We ran PBE0-D3(BJ)/SMD//B3LYP-D4 on oxidative attack by peroxyacetic acid on the Ge–H bond of GeH3-H in aqueous medium (oxidation by a one-step mechanism, 1 mol dm⁻³ etchant, 3 explicit water molecules added) (remark: this method missed its lab check) and found that its free energy of the pre-reaction complex with respect to the isolated reactants at 25 °C is 20.4 kJ mol⁻¹, its Gibbs free energy of the transition state (Ge–O and H–O formation, Ge–H and O–O cleavage) relative to the separated reactants at 25 °C is 105.0 kJ mol⁻¹ and its free energy of the product complex with respect to the isolated reactants at 25 °C is -339.9 kJ mol⁻¹.
We ran LC-ωPBE-D3(BJ)/SMD//B3LYP-D4 on OH⁻-mediated Si–N bond scission in the SiCN model cluster Si(CH3)(NH2)2-NHSiH3 in water (associative pathway, 3 additional explicit waters, etchant concentration 1 mol/L) (remark: this method missed its lab check) and found that its free energy of the pre-reaction complex with respect to the isolated reactants at 25 °C is 30.8 kJ mol⁻¹, its ΔG‡(TS1) vs. separated reactants (Si–O formation, 25 °C) is 70.1 kJ mol⁻¹, its G_rel of the intermediate (adduct, 25 °C, separated reactants as reference) is 61.4 kJ mol⁻¹, its ΔG‡ of the second TS (Si–N scission with H transfer, 25 °C) measured from the separated reactants is 75.1 kJ mol⁻¹ and its free energy of the product complex with respect to the isolated reactants at 25 °C is -16.0 kJ mol⁻¹.
When the aqueous cleavage of the Si-Si bond of SiF-Si at a corner of a ten-atom cage cut from silicon and capped with H, as on a (111) face (a cluster model of silicon) by HF (associative pathway, 3 additional explicit waters, etchant concentration 1 mol/L) is calculated with ωB97M-V/C-PCM//B3LYP-D4 (remark: this method missed its lab check), the free energy of the pre-reaction complex with respect to the isolated reactants at 25 °C is 33.7 kJ mol⁻¹, the free energy of activation from the separated reactants to the first transition state at 25 °C (Si–F bond formation with 2 hydrogen transfers) is 70.5 kJ mol⁻¹, the free energy of intermediate 1 (adduct) at 25 °C with respect to the separated reactants is 69.9 kJ mol⁻¹, the free energy of intermediate 2, with the bond cleaved and a new group on the centre, relative to the isolated reactants at 25 °C is 102.4 kJ mol⁻¹, the Gibbs free energy of TS3 (H transfer) relative to the separated reactants at 25 °C is 117.3 kJ mol⁻¹ and the free energy of the product complex with respect to the isolated reactants at 25 °C is -54.1 kJ mol⁻¹.
When Si-Si oxidation in the SiH(SiH3)F-SiH3 silicon cluster model by H2O2(aq) (3 extra explicit H2O, [etchant] = 1 M, multistep oxidation pathway) is calculated with ωB97M-V/SMD//B3LYP-D4 (remark: this method missed its lab check), the free energy of the pre-reaction complex with respect to the isolated reactants at 25 °C is 20.6 kJ mol⁻¹, the G_rel of the intermediate (adduct, 25 °C, separated reactants as reference) is 42.2 kJ mol⁻¹, the G_rel of TS2 (Si–O formation + Si–Si scission + O–O scission + H transfer, 25 °C, zero at isolated reactants) is 73.7 kJ mol⁻¹ and the free energy of the product complex with respect to the isolated reactants at 25 °C is -504.6 kJ mol⁻¹.
When the breaking of the Hf-O bond by H3PO4(aq) in hafnium silicate modeled as the cluster Hf(OH)3-OSi(OH)3 (with 3 extra explicit water molecules and 1 M etchant, route where the new group first attaches to the metal) is calculated with ωB97M-V/C-PCM//B3LYP-D4 (remark: this method missed its lab check; includes the metal's uptake of water; the metal may hold too few waters; forms with a further bridge, which can be much lower, were left out), the free energy of the pre-reaction complex with respect to the isolated reactants at 25 °C is -87.0 kJ mol⁻¹, the ΔG‡(TS1) vs. separated reactants (Hf–O formation, 25 °C) is -35.2 kJ mol⁻¹, the ΔG for forming the first intermediate, with the bond unbroken and a new non-water ligand on the metal, from the separate reactants at 25 °C is -100.8 kJ mol⁻¹, the relative Gibbs energy ΔG of INT2 (bond uncleaved, incoming non-water group bound to the metal, 25 °C, separated reactants as zero) is -79.6 kJ mol⁻¹, the ΔG(TS3, Hf–O cleavage) vs. separated reactants at 25 °C is -58.3 kJ mol⁻¹ and the free energy of the product complex with respect to the isolated reactants at 25 °C is -72.3 kJ mol⁻¹.
When the aqueous oxidation of the Ge-H bond of GeH(GeH3)2-H (a cluster model of germanium) by H2O2 (3 further explicit waters, etchant at 1 mol/L, one-step oxidation) is calculated with r2SCAN-D4/SMD//B3LYP-D4 (remark: this method missed its lab check), the free energy of the pre-reaction complex with respect to the isolated reactants at 25 °C is 27.9 kJ mol⁻¹, the Gibbs free energy of activation relative to the separated reactants at 25 °C (Ge–O and H–O forming, Ge–H and O–O breaking, 4 H transferred) is 85.6 kJ mol⁻¹ and the free energy of the product complex with respect to the isolated reactants at 25 °C is -336.5 kJ mol⁻¹.
When the Si–H bond-breaking reaction of SiH(SiH3)2–H, a cluster model for Si, with F⁻(aq) (1 further explicit water, etchant at 1 mol/L, associative path) is calculated with r2SCAN-D4/SMD//B3LYP-D4 (remark: this method missed its lab check; with so few waters the separated reactants lie too high, so the etchant seems too reactive), the free energy of the pre-reaction complex with respect to the isolated reactants at 25 °C is 17.0 kJ mol⁻¹, the ΔG‡(TS1) vs. separated reactants (Si–F formation, 25 °C) is 24.7 kJ mol⁻¹, the G_rel of the intermediate (adduct, 25 °C, separated reactants as reference) is 9.4 kJ mol⁻¹, the Gibbs free energy of TS2 (Si–H bond cleavage with H transfer) relative to the separated reactants at 25 °C is 66.1 kJ mol⁻¹ and the free energy of the product complex with respect to the isolated reactants at 25 °C is -36.4 kJ mol⁻¹.
When the reaction in water in which the HO2⁻ anion oxidizes the Si–H bond of Si(OH)F2-H (3 extra explicit H2O, [etchant] = 1 M, multistep oxidation pathway) is calculated with ωB97M-V/C-PCM//B3LYP-D4 (remark: this method missed its lab check), the free energy of the pre-reaction complex with respect to the isolated reactants at 25 °C is -35.7 kJ mol⁻¹, the G_rel of the intermediate (adduct, 25 °C, separated reactants as reference) is -52.5 kJ mol⁻¹ and the free energy of the product complex with respect to the isolated reactants at 25 °C is -498.3 kJ mol⁻¹.
We ran DLPNO-CCSD(T)/CBS//B3LYP-D4 plus ωB97M-V/SMD solvation on the H3PO4-facilitated reaction of water with SiH(SiH3)(OH)-SiH3 (a silicon cluster model) that breaks the Si–Si bond in aqueous solution (associative pathway, 3 additional explicit waters, etchant concentration 1 mol/L) (remark: this method missed its lab check) and found that its free energy of the pre-reaction complex with respect to the isolated reactants at 25 °C is 17.5 kJ mol⁻¹, its activation free energy ΔG‡ from the isolated reactants to TS1 at 25 °C (H transfer with formation of the Si-O bond) is 107.2 kJ mol⁻¹, its G_rel of the intermediate (adduct, 25 °C, separated reactants as reference) is 106.5 kJ mol⁻¹, its Gibbs free energy of TS2 (Si–Si cleavage with 2 H transfers) relative to the separated reactants at 25 °C is 124.7 kJ mol⁻¹ and its free energy of the product complex with respect to the isolated reactants at 25 °C is -62.7 kJ mol⁻¹.
We ran ωB97M-V/C-PCM//B3LYP-D4 on the aqueous reaction SiF3-N(SiH3)2 + NH2O⁻ (Si–N scission, SiN_x cluster model) (associative pathway, 3 additional explicit waters, etchant concentration 1 mol/L) (remark: this method missed its lab check) and found that its free energy of the pre-reaction complex with respect to the isolated reactants at 25 °C is 344.7 kJ mol⁻¹, its free energy of intermediate 1 (adduct) at 25 °C with respect to the separated reactants is -27.0 kJ mol⁻¹, its G(TS2) − G(separated reactants) for the Si–O bond-forming and H-transfer step at 25 °C is -14.1 kJ mol⁻¹, its ΔG(IM2) relative to isolated reactants (adduct, T = 25 °C) is -82.9 kJ mol⁻¹, its ΔG(TS3, Si–N cleavage) vs. separated reactants at 25 °C is -63.8 kJ mol⁻¹ and its Int3 adduct free energy vs. free reactants (25 °C) is -99.3 kJ mol⁻¹.
We ran PBE0-D3(BJ)/SMD//B3LYP-D4 on the rupture of the Si–N bond of Si(NH2)2F-NHSiH3 (a model cluster for silicon nitride) by a water molecule with the aid of the F⁻ anion in aqueous solution (associative pathway, 3 additional explicit waters, etchant concentration 1 mol/L) (remark: this method missed its lab check) and found that its free energy of the pre-reaction complex with respect to the isolated reactants at 25 °C is 17.3 kJ mol⁻¹, its activation free energy ΔG‡ from the isolated reactants to TS1 at 25 °C (H transfer with formation of the Si-O bond) is 63.6 kJ mol⁻¹, its free energy of intermediate 1 (adduct) at 25 °C with respect to the separated reactants is 39.4 kJ mol⁻¹, its free energy of the second transition state (2 hydrogen transfers) with respect to the isolated reactants at 25 °C is 42.6 kJ mol⁻¹, its ΔG(IM2) relative to isolated reactants (adduct, T = 25 °C) is -15.3 kJ mol⁻¹ and its TS3 Gibbs energy vs. free reactants (2 H transfers, 25 °C) is 45.4 kJ mol⁻¹.
We ran LC-ωPBE-D3(BJ)/SMD//B3LYP-D4 on the aqueous oxidation of the Si-H bond of Si-H on the dimer of a nine-atom cage cut from Si(100) and capped with H (a cluster model of silicon) by HO2⁻ (3 extra explicit H2O, [etchant] = 1 M, multistep oxidation pathway) (remark: this method missed its lab check) and found that its free energy of the pre-reaction complex with respect to the isolated reactants at 25 °C is 14.4 kJ mol⁻¹, its ΔG‡(TS1) vs. separated reactants (Si–O formation, 25 °C) is 37.2 kJ mol⁻¹, its G_rel of the intermediate (adduct, 25 °C, separated reactants as reference) is 29.9 kJ mol⁻¹, its free energy of the second transition state (H–O bond forming, Si–H and O–O bonds breaking, hydrogen transfer) with respect to the isolated reactants at 25 °C is 114.4 kJ mol⁻¹ and its free energy of the product complex with respect to the isolated reactants at 25 °C is -409.4 kJ mol⁻¹.